[B3LYP-D4/C-PCM with no outer waters] aqueous species Ce(H2NSO3)(H2O)8²⁺, tricapped trigonal prismatic, doublet, ligand bound by 1 sulfuryl O; ligand, in any protonation state: sulfamate: Ce–O bond length to the sulfuryl donor = 2.565 Å, shortest Ce–O(water) distance = 2.572 Å, longest Ce–OH2 bond length = 2.622 Å